Calculated properties

- rhombohedral Gd₂FeAl₃ (R-3m, rhombohedral): DFT-r2SCAN average volume per atom 19.8 Å^3/atom